Calculated properties

r2SCAN on HSE06 geometries predicts that the point defect Cr_Hf in ordered Hf0.5Zr0.5O2 (space group Pc) (polar orthorhombic phase, Hf and Zr in alternate (001) planes, charge +1, spin 1/2, about C1 symmetry, nucleus: O with 1 Cr at 1.94 Å, 2 Zr at 2.17 to 2.30 Å and 1 Hf at 2.41 Å, 1.94 Å from the atom with the most spin) (remark: may be spin-contaminated) has an oxygen-17 quadrupole coupling constant (QCC) of -3.42 MHz and a N↑ − N↓ in the atom's Voronoi cell of 0.001 electrons.